Computed values

Crystal  Symmetry  System  Theory  Result
Zn2Pd9Mg  P4/mmm  aluminum-for-zinc substitution, site fraction 1/8  HSE  density of electronic states g(E) within roughly 0.4 eV on either side of the Fermi level 0.636 states/eV per atom
neptunium trihydride (NpH3)  P-3m1  lanthanum-for-neptunium substitution, site fraction 1/12  LDA  density of electronic states g(E) within roughly 0.4 eV on either side of the Fermi level 1.230 states/eV per atom; spin polarization ratio near the Fermi energy 7.41 %; total spin magnetic moment of the cell 3.6 μ_B; maximum atom-resolved spin moment 2.753 μ_B
Sn2AuNi2  P3m1  neutral gold vacancy, 30-atom host supercell  r²SCAN  density of electronic states g(E) within roughly 0.4 eV on either side of the Fermi level 0.402 states/eV per atom
PtTiSTe3  P3m1  neutral sulfur vacancy, 24-atom host supercell  r²SCAN+rVV10  density of electronic states g(E) within roughly 0.4 eV on either side of the Fermi level 0.330 states/eV per atom; spin polarization ratio near the Fermi energy 35.01 %; total spin magnetic moment of the cell 2.355 μ_B; maximum atom-resolved spin moment 0.717 μ_B